DFT results

The reaction O-H* + Hf(NMe2)4 → O-Hf(NMe2)3* + HNMe2 (Hf(NMe2)4 = tetrakis(dimethylamido)hafnium) at a full inhibitor layer of methanesulfonic acid (bound by MeSO3H + OH* → CH3SO3* + H2O; 3.4 per nm²), less one molecule per cell, on amorphous SiO₂ with 4.1×10¹⁴ OH/cm² (1.45 nm² cell) was studied in optB88-vdW//r2SCAN+rVV10 (remark: not checked against measurements; one patch of a glass that a learned potential made; the slab has a lower form), where its reaction energy from the separated reactants to the adsorbed products equals -1.33 eV and its ΔE_rxn (separated reactants → separated products) equals -0.86 eV.
the CHCHCHCHCC* + O* → CCHCHCHCC* + OH* step on the (111) surface of Mo was studied in rev-vdW-DF2 (remark: not checked against measurements), where its ΔE_rxn (species adsorbed separately) equals -0.03 eV.
Within r2SCAN+rVV10//rev-vdW-DF2, CH₃CHCH₂* → CH₃CCH₂* + H* on N/Ti-terminated TiN(100) (remark: not checked against measurements) is found to have a ΔE_rxn (species adsorbed separately) of 0.85 eV.
Within optB88-vdW//rev-vdW-DF2, the reaction Ru(C2H5)* + O* → Ru(C2H4)* + OH* on Ru(10-11) (remark: this method puts whole depositions too far uphill) is found to have a ΔE_rxn (species adsorbed separately) of 0.31 eV.
Within rev-vdW-DF2, H elimination from adsorbed cyclo[CCHCHCHCH] to adsorbed cyclo[CCCHCHCH] plus adsorbed H on the Al-terminated Al₃Ti(110) surface (remark: not checked against measurements) is found to have a ΔE_rxn (species adsorbed separately) of -0.14 eV.
The reaction HfCpCl3 → Hf(C5H5)Cl2* + Cl* (HfCpCl3 = trichloro(cyclopentadienyl)hafnium) at a full inhibitor layer of butanethiol (bound by BuSH → C4H9* + S* + ½ H2; 2.7 per nm²) on bare W(110) (1.48 nm² cell) was studied in optB88-vdW//r2SCAN+rVV10 (remark: not checked against measurements; the inhibitors move aside, over an unknown barrier), where its reaction energy from the separated reactants to the adsorbed products equals -0.09 eV.
Within HSE06-D3(BJ)//r2SCAN+rVV10 with a ωB97M-V cluster correction, the etch step (*Si)3Si• + Br2(g) → (*Si)3SiBr + Br(g) (the dangling bond taking Br from Br2) on Si(111):H (1 H per top Si) (1.15 nm² cell) (remark: not checked against measurements; its electronic state is in doubt; without the halogen atom's spin-orbit coupling) is found to have a ΔE (separated reactants → adsorbed products) of -2.03 eV.
Within r2SCAN+rVV10, the reaction Ru(dmbd)(CO)3 → Ru(dmbd)(CO)2* + CO* (Ru(dmbd)(CO)3 = tricarbonyl(2,3-dimethylbutadiene)ruthenium) at a full inhibitor layer of 3-hexyne (bound by hexyne → C6H9* + ½ H2; 2.7 per nm²), less one molecule per cell, on Cu(111) (clean surface) (1.48 nm² cell) (remark: not checked against measurements; the inhibitors move aside, over an unknown barrier) is found to have a reaction energy from the separated reactants to the adsorbed products of -0.91 eV.
The reaction PCl3 → PCl2(HO)* + Cl* (in which its P-Cl bond parts, with what it took from the surface in brackets) on amorphous Al₂O₃ with 7.2×10¹⁴ OH/cm² (1.11 nm² cell) was studied in rev-vdW-DF2//r2SCAN+rVV10 (remark: not checked against measurements; a product has no bond to the surface, and might desorb; one patch of a glass that a learned potential made; the slab has a lower form), where its reaction energy from the separated reactants to the adsorbed products, with the surface annealed equals -1.21 eV.
CH₂C(O)CHCC(ads) → CCCHCO(ads) + CH₂(ads) on CoSi₂(111) with Si termination was studied in RPBE//rev-vdW-DF2 (remark: not checked against measurements), where its ΔE_rxn (species adsorbed separately) equals 0.64 eV.
The reaction SiCl3* → SiCl2* + Cl* (decomposition of an adsorbed fragment; the group's Cl moves to a surface Si atom that is two bonds from its site, and its Si atom bonds to a surface Ge atom that is two bonds from its site) at the two atoms of one dimer (Si-SiCl3 and Si-Cl) on otherwise clean Si0.5Ge0.5(001)-2×1, strained to the lattice of Si (−2.0%) (2.36 nm² cell) was studied in rev-vdW-DF2//r2SCAN+rVV10 (remark: not checked against measurements; a state with two lone dangling bonds may have a lower, spin-polarized form; one random arrangement of the alloy; the reference surface relaxed to a lower form), where its energy of the products relative to the reactants equals 0.23 eV.
the reaction IrF6* + Si* → IrF5* + SiF* on Si-terminated IrSi(011) (axes b < a < c) was studied in rev-vdW-DF2 (remark: this method puts whole depositions too far uphill), where its ΔE_rxn (species adsorbed separately) equals -2.47 eV.
the reaction cyclo[CH(SiI2)CHCHCHCH]* → cyclo[CH(SiI)CHCHCHCH]* + I* on Si-terminated tetragonal MoSi2(112) was studied in rev-vdW-DF2 (remark: not checked against measurements; the surface itself rearranges), where its ΔE_rxn (species adsorbed separately) equals -0.18 eV.
The reaction OH* + AcOH → OAc* + H2O (AcOH = acetic acid) on amorphous HfO2 with 6.7 OH per nm² (1.19 nm² cell) was studied in HSE06-D3(BJ)//r2SCAN+rVV10 (remark: not checked against measurements; one patch of a glass that a learned potential made), where its reaction energy from the separated reactants to the adsorbed products equals -1.14 eV, its ΔE_rxn (separated reactants → separated products) equals -0.63 eV and its reaction energy for desorption of the gaseous product equals 0.51 eV.
Within optB88-vdW//rev-vdW-DF2, the reaction Ir(EtCp)(cod)* + O* → Ir(cyclo[CCH2CH2CHCHCH2CH2CH])(EtCp)* + OH* on Ir(111) (cod: 1,5-cyclooctadiene) (remark: this method puts whole depositions too far uphill) is found to have a ΔE_rxn (species adsorbed separately) of -2.14 eV.
Within rev-vdW-DF2, the reaction Mo(NH)F* → Mo(NH)* + F* on Mo/N-terminated β-Mo2N(001) (remark: this method puts whole depositions too far uphill; the program warned about an electronic state) is found to have a ΔE_rxn (species adsorbed separately) of 1.09 eV.
Al(N(CH₃)₂)2F* → Al(N(CH₃)₂)F* + N(CH₃)₂* on the Al/Ir-terminated IrAl(110) surface was studied in rev-vdW-DF2 (remark: this method puts whole depositions too far uphill), where its ΔE_rxn (species adsorbed separately) equals 0.15 eV.
The etch step (*F)(*O)TiF3 → the surface without it + TiF4(g) (TiF4 leaving; once the site has reacted with 4 HF) on clean (101) surface of anatase TiO₂ (1.16 nm² cell) was studied in r2SCAN+rVV10 (remark: not checked against measurements), where its net reaction energy after product desorption equals 1.54 eV.
Within optB88-vdW//rev-vdW-DF2, CH₃O* → CH₃* + O* on Rh(111) (remark: not checked against measurements) is found to have a ΔE_rxn (species adsorbed separately) of -0.19 eV.
Within HSE06-D3(BJ)//r2SCAN+rVV10, the reaction Ru(tmm)(CO)3 → Ru(tmm)(CO)2* + CO (Ru(tmm)(CO)3 = tricarbonyl(trimethylenemethane)ruthenium) on β-Si3N4(0001) with 6.0 OH and 6.0 NH per nm² (1.50 nm² cell) (remark: not checked against measurements; the slab has a lower form) is found to have a reaction energy from the separated reactants to the adsorbed products of 0.56 eV, a ΔE_rxn (separated reactants → separated products) of 0.79 eV and a reaction energy for desorption of the gaseous product of 0.23 eV.